Calculated properties

(110)Si/SiO2 structure, Si atom (bonded to 3 Si at 2.35 to 2.40 Å; 2.2 Å from the defect's centre; 4.6 Å into the Si from the interface) at a Si vacancy (charge -1; spin moment 1 μB; 4.8 Å into the Si from the interface) in a stack | HSE06 ΔSCF (remark: atoms' shifts narrowly missed their lab check; one small model of the interface; the mean of any spin-split line; includes a move of the unpaired electrons, which photoemission may not show; the frozen core made Si's shifts 12% too large in test molecules) | E_B(Si 2p, with defect) − E_B(Si 2p, same atom without defect) -0.99 eV
Si, N–vacancy defect pair (N_{Si}–Va_{Si}), charge +1, atom: Si with 1 N at 1.84 Å and 3 Si at 2.37 to 2.42 Å, 1.8 Å from the defect | PBEsol ΔSCF on r2SCAN geometries (remark: such values missed their lab check; one k-point can split like atoms by about 0.3 eV; the frozen core may make Si's shifts 10 to 20% too large) | ΔBE(Si 2p) vs. defect-free bulk 1.03 eV
SiO2 on 4H-SiC(0001) and (000-1), Si atom (bonded to 4 C at 1.84 to 1.99 Å; bonded to the added C; 3.2 Å into the 4H-SiC from the interface at the Si face (0001) of 4H-SiC) at interstitial C (charge +2; 4.2 Å into the 4H-SiC from the interface at the Si face (0001) of 4H-SiC) in a stack | PBEsol ΔSCF on HSE06 geometries (remark: atoms' shifts narrowly missed their lab check; one small model of the interface; a final state kept from drawing electrons into an empty level; the frozen core made Si's shifts 12% too large in test molecules) | Si 2p binding energy shift with respect to the average in the interior of defect-free 4H-SiC 1.41 eV | initial-state Si 2p CLS vs. the mean line of the defect-free 4H-SiC interior 1.52 eV | Si 2p final-state shift with respect to the mean line in the interior of pristine 4H-SiC -0.11 eV